Formula  Space group  Case  Theory  Remark  Result
H transfer to the surface, AlH2(N(CH3)3)* → AlH(N(CH3)3)* + H*, on Al-terminated NiAl(100)  -  -  harmonic transition-state theory on optB88-vdW//rev-vdW-DF2  the same calculation in rev-vdW-DF2 missed its lab check on barriers  log10 k_fwd (s⁻¹) at 200 °C 10.2; log10 k_fwd (s⁻¹) at 300 °C 10.8; log10 k_fwd (s⁻¹) at 400 °C 11.2; base-10 logarithm of the per-site reverse rate constant in s⁻¹ at 300 °C and unit coverages 8.4
amorphous SiO2 with 4.1 OH per nm²  -  band of the antisymmetric Si-O stretch of O bonded to C and Si (mixed with the skeletal bend at Si bonded to C and three O; O-C stretch of CH3 bonded to O; one mode per cell) at the reacting site after the step O-H* + Si(nPr)(OMe)3 → O-Si(nPr)(OMe)2* + MeOH, 1.5 nm² cell  rev-vdW-DF2  such values missed their lab check in r2SCAN+rVV10; one small patch, and a learned potential made the glass; the product may have lower forms  harm. freq. 806 1/cm
additional Sr atom in porous low-k organosilicate (SiCOH) containing two CH3 groups for every three Si  -  charge +2, mean over cells  PBEsol on r2SCAN geometries  not checked against measurements; the glass is a bond-switching model  barrier to diffuse 10 Å from its lowest-energy site 1.40 eV
NiSi2  #225  tungsten diffusing by the vacancy mechanism, on Ni's site, paired with a vacancy of Ni  RPBE on r2SCAN geometries  not checked against measurements; activation energies built on it missed their lab check  barrier to long-range 3D migration 3.00 eV; maximum saddle-point energy of the dopant-moving jumps, with the lowest dopant–vacancy pair as zero 3.00 eV
amorphous indium gallium zinc oxide with an atomic ratio of In:Ga:Zn = 1:2:1  -  Ga atom (bonded to 5 O; 3.92 Å from the defect) at an O vacancy holding one H (charge +1; as H on metal; the missing O was bonded to 1 In and 2 Ga; nearest metals Ga at 1.9 Å, In at 2.1 Å, Ga at 2.4 Å, Zn at 2.8 Å and In at 3.6 Å)  LAK on r2SCAN geometries  such values missed their lab check; a learned potential made the glass  NQCC C_Q for Ga-71 19.9 MHz
reaction Co(acac)3* → Co(CH3C(O)CHC(CH2)O)(acac)2* + H* on Si-terminated CoSi2(111) precovered with 6.1 Co per nm²  -  1.49 nm² cell, acac: acetylacetonate  rev-vdW-DF2  the barrier may be too high, as the path starts above the reactants' lowest state  breaking C-H bond distance at the TS 2.18 Å; TS imaginary mode frequency with a frozen slab (absolute value) 149 1/cm; net charge on the adsorbate at the saddle point (Bader partitioning) -1.25 e; ZPVE correction to the forward barrier height -0.10 eV
Sr-substituted polar orthorhombic HfO2 with Sr on 6.25% of cation sites and 3.12% of the O sites vacant to compensate it  -  (111) film at +2% biaxial strain, one quasi-random Hf30Sr2O62 cell, uniform polarization reversal with the polar and spacer layers swapping roles  LDA  the same calculation in r2SCAN+rVV10 missed its lab check; the polar phase is strongly distorted; real films switch at far lower fields  intrinsic coercive field for forward switching, from the steepest slope of the energy path 6.8 MV/cm; intrinsic coercive field from the maximum slope of the switching path, backward 5.4 MV/cm
ZrSi2  #63  osmium on the zirconium site  r2SCAN  -  net Bader charge of osmium -1.60 e; μ(Os) 0 μB; V_rel -4.3 Å3; nearest Os–Si separation 2.39 Å